With r²SCAN, we obtain for Sn3In5 [No. 51] a total magnetic moment per atom of 0.00 μB/atom.
Calculations on Bi2MgLi2 [No. 164] with r²SCAN+rVV10 yield a V/N of 23.8 Å3/atom.
With r²SCAN, we obtain for AuLa3 [No. 63] a V/N of 32.1 Å3/atom.
With r²SCAN, we obtain for CaAlNbO5 [Cc] a calculated density of 3.96 g cm⁻³ and a crystal binding energy relative to isolated atoms of 6.50 eV atom⁻¹.
With r²SCAN+rVV10, we obtain for beta′-MoO3 a ΔE_f of -2.09 eV atom⁻¹. Experiment gives MoO3 (molybdite, Pnma) a formation enthalpy of -745.2 kJ/mol (298 K).
Calculations on SrMn2P2 [P-3m1] with r²SCAN+rVV10 yield a calculated density of 4.13 g cm⁻³, a signed distance to the hull of all other phases (positive above) of -120 meV/atom and a crystal binding energy relative to isolated atoms of 4.17 eV atom⁻¹.
With r²SCAN+rVV10, we obtain for InCaTe2 [No. 141] a lowest plasma energy E_p over electric-field directions of 0.97 eV, a flat-surface solar absorptance of 60 %, a localised surface plasmon Q factor (−ε_1/ε_2) for 1064 nm light of 0.26, a reflectance at 1064 nm of 64 %, a luminous transmittance in daylight (10 nm film) of 45 % and a polarization contrast in reflectance at 1064 nm of 56 points.
With HSE, we obtain for Ti2NdLiO6 [No. 146] (remark: 4f levels left out) a calculated E_g^dir of 4.48 eV.